Calculated properties

cubic diamond (carbon), nearest-neighbor O_C–Be_C pair, energetically preferred configuration in each charge state by r2SCAN → acceptor ionization energy (0/−) 1.71 eV, pressure derivative of the (0/-1) level position above the valence-band maximum 9 meV/GPa, pressure coefficient of EC − ε(0/-1) -3 meV/GPa
α-Al2O3 (R-3c), Bi on Al's site, net spin 0 μB at charge +2 and 1 μB at charge +1 by r2SCAN (remark: such values missed their lab check) → Franck–Condon shift dFC in charge state +2, from the geometry of charge state +1 1.22 eV, mean number of phonons emitted (Huang–Rhys factor) on relaxing in charge state +2 from the charge +1 geometry 28, effective phonon frequency ħΩ for charge state +2 in the +2/+1 configuration coordinate diagram 34 meV, Franck–Condon shift dFC in charge state +1, from the geometry of charge state +2 1.43 eV, mean number of phonons emitted (Huang–Rhys factor) on relaxing in charge state +1 from the charge +2 geometry 33, effective phonon frequency ħΩ for charge state +1 in the +2/+1 configuration coordinate diagram 35 meV